Calculated properties

At the DFT-HSE06 level, a NH-decorated O vacancy near the interface of amorphous Al2O3 on a β-Ga2O3(-201) substrate (1.1 Å into the β-Ga2O3 from interface 1) (remark: one site in one model; a metastable level; the passivant doesn't stay bonded at the defect; includes a wider rearrangement of the stack; this method missed its lab check) shows a transition level above valence band of β-Ga2O3 (+2/+1) of 2.22 eV and a transition level above valence band of β-Ga2O3 (+1/0) of 1.07 eV.